Simulation summary

| Formula | Space group | Case | Theory | Result |
|---|---|---|---|---|
| ZrInNaF6 | P312 | lattice fixed to that of NaInTiF6 | r²SCAN | nearest-neighbor distance averaged over all atoms 2.110 Å; mean bond length between the Zr site and its 6 nearest neighbours 2.012 Å |
| Hf2CdZnMg2O8 | Imm2 | lattice fixed to that of Mg2ZnCdPt2O8 | HSE | nearest-neighbor distance averaged over all atoms 2.021 Å; mean bond length between the Hf site and its 6 nearest neighbours 2.062 Å |
| AlZnSbTe | R3m | +2% [1-100] uniaxial strain, lateral dimensions fixed | r²SCAN | nearest-neighbor distance averaged over all atoms 2.650 Å; minimum first-shell coordination distance d_min of Sb 2.625 Å; longest Sb bond length in the first coordination shell 2.686 Å |
| Ir3Ru3MoTi | P4mm | lattice fixed to that of TiMoRu3Ni3 | r²SCAN | nearest-neighbor distance averaged over all atoms 2.608 Å; mean bond length between the Ir site and its 12 nearest neighbours 2.636 Å |
| LaRa2SbO6 | R-3 | +1.5% [11-20] uniaxial strain, lateral dimensions fixed | GGA-PBEsol | nearest-neighbor distance averaged over all atoms 2.236 Å; minimum first-shell coordination distance d_min of Ra 2.954 Å; longest Ra bond length in the first coordination shell 3.266 Å |
| NiRhWV | Pmmm | lattice fixed to that of VWRhPt | GGA-PBEsol | nearest-neighbor distance averaged over all atoms 2.689 Å; mean bond length between the Ni site and its 12 nearest neighbours 2.711 Å |
| Li4NiZn3 | P4/mmm | on the lattice of Mg4NiZn3 | r²SCAN | nearest-neighbor distance averaged over all atoms 2.716 Å; mean bond length between the Li site and its 14 nearest neighbours 2.962 Å |
| TiZnO3 | R3c | lattice fixed to that of ZnSnO3 | r²SCAN | nearest-neighbor distance averaged over all atoms 1.914 Å; mean bond length between the Ti site and its 6 nearest neighbours 2.055 Å |
| BiYNa2Te4 | P2/m | (100) plane strained biaxially by +2%, remaining dimensions unchanged | r²SCAN | nearest-neighbor distance averaged over all atoms 3.178 Å; minimum first-shell coordination distance d_min of Na 3.302 Å; longest Na bond length in the first coordination shell 3.353 Å |
| Sn6SiC | P3m1 | +1.5% biaxial strain in the (0001) plane, other dimensions held | r²SCAN | nearest-neighbor distance averaged over all atoms 2.544 Å; minimum first-shell coordination distance d_min of C 2.193 Å; longest C bond length in the first coordination shell 2.193 Å |
| InSbO4 | Cmcm | lattice fixed to that of InAsO4 | HSE | nearest-neighbor distance averaged over all atoms 1.893 Å; mean bond length between the Sb site and its 4 nearest neighbours 1.860 Å |
| ordered Mg0.5Hg0.5S | I41/amd | lattice fixed to that of MgCdS2 | r²SCAN | nearest-neighbor distance averaged over all atoms 2.567 Å; mean bond length between the Hg site and its 6 nearest neighbours 2.723 Å |
| Zn2Si2PAs3 | C2 | +3% biaxial strain in the (001) plane, other dimensions held | r²SCAN | nearest-neighbor distance averaged over all atoms 2.372 Å; minimum first-shell coordination distance d_min of P 2.320 Å; longest P bond length in the first coordination shell 2.416 Å |
| RhLa2 | R-3m | (0001) plane strained biaxially by -2.4%, remaining dimensions unchanged | r²SCAN | nearest-neighbor distance averaged over all atoms 2.846 Å; minimum first-shell coordination distance d_min of Rh 2.846 Å; longest Rh bond length in the first coordination shell 2.846 Å |
| Sn7S2SeTe4 | R3m | on the lattice of Ge7S2SeTe4 | r²SCAN | nearest-neighbor distance averaged over all atoms 2.912 Å; first-shell ⟨d⟩ at the Sn site 2.932 Å |
| NiAlF6 | R-3 | - | r²SCAN | nearest-neighbor distance averaged over all atoms 1.818 Å; mean bond length between the Al site and its 6 nearest neighbours 1.806 Å |